DFT results

| Crystal | Symmetry | Case | Theory | Cleaving energy [J/m²] |
|---|---|---|---|---|
| Hf1 S4 Sn1 | No. 12 | isolated sheet, number of layers: 1 | PBE+D3(BJ) | 0.34 |